DFT results

At the DFT-PBEsol level, ZnSiN2 (P3m1) (+0.8% uniaxial strain along [1-100]) shows a volume of 10.5 Å³/atom.